HSE06, on r²SCAN+rVV10's cells run on Tl6GeI10 (P-31c) finished: HSE06 band gap volume deformation potential = 3.91 eV, HSE06 bandgap pressure coefficient dE_g/dP = -203.6 meV per GPa
HSE06, on r²SCAN+rVV10's cells run on Tl6SnI10 (P-31c) finished: HSE06 band gap volume deformation potential = 4.13 eV, HSE06 bandgap pressure coefficient dE_g/dP = -211.2 meV per GPa